Computed values

When Al on Si's site next to Cl on C's site in 4H-SiC (P63mc) (4H polytype, charge -1, spin 1/2, on the hexagonal site of C and the quasi-cubic site of Si, about C1 symmetry, nucleus: Si with 3 C at 1.83 to 1.84 Å, 1 Cl at 2.47 Å and 1 Si at 2.63 Å, with the most spin) is calculated with PBEsol on HSE06 geometries (remark: the isotropic part lacks core polarization), the ²⁹Si isotropic hf coupling (A_xx + A_yy + A_zz)/3 is -111 MHz and the anisotropic ²⁹Si hyperfine constant b (A∥ = a + 2b) is -38.3 MHz.

We ran r2SCAN on HSE06 geometries on the Sn-Pt pair (Sn_Si–Pt_Si) in diamond cubic silicon (charge -1, spin 1/2, about C1 symmetry, nucleus: Si with 1 Pt at 2.31 Å and 3 Si at 2.32 to 2.38 Å, 2.31 Å from the atom with the most spin) (remark: sensitive to the k-mesh; rough, as it's sensitive to the k-mesh; the isotropic part lacks core polarization) and found that its ²⁹Si isotropic hf coupling (A_xx + A_yy + A_zz)/3 is -72.1 MHz and its anisotropic ²⁹Si hyperfine constant b (A∥ = a + 2b) is -14.4 MHz.